DFT results

DFT-r2SCAN predicts that hexagonal Ti3Co3BeB2 (space group P-62m) has a maximum local magnetic moment of 0.95 μ_B, a magnetization of 0.07 T, a magnitude of the spin polarisation P at the Fermi energy of 35 % and an energy of the lowest non-ferromagnetic order relative to the ferromagnetic state of -31.8 meV per magnetic atom.